HgSi4 (space group Ccce, #68), using the CuSi4 cell parameters | LDA | density of states N(E) averaged over approximately EF ± 0.4 eV: 0.396 states/eV per atom
In3Sc2YN6 (space group C2/m, #12), under uniaxial strain of +0.8% in the [010] direction | PBEsol | d_max from Y to its first coordination shell: 2.402 angstrom | average Poisson strain: -0.207 %
SnFe2PbO6 (space group P4/mmm, #123) | PBE | volume per atom: 11.5 A^3/atom
S (space group P3221) | PBE (remark: without LO-TO splitting) | highest-frequency Γ mode without LO–TO splitting: 488 cm⁻¹ [experiment: S (orthorhombic (rhombic), Fddd): highest zone-centre phonon 473 cm⁻¹ (polycrystal, 300 K, Raman-active Ag internal mode, Raman scattering)]
kesterite-type copper zinc tin sulfide, -0.8% biaxial strain parallel to (001) | PET-OMat-S (machine-learned potential) | strain energy: 0.633 meV per atom | average in-plane stress (tensile positive): -0.626 GPa
TiSi2C2Sn (space group Imm2) | MACE-MPA-0 (machine-learned potential) | heat of formation: 0.14 eV/atom
Fe6PtPd (space group P4/mmm) | PBEsol | volume per atom: 12.4 A^3/atom
AlInPAs (space group Pmm2, #25) | r2SCAN | lowest zone-centre optic mode frequency (negative when imaginary): 85.41 cm⁻¹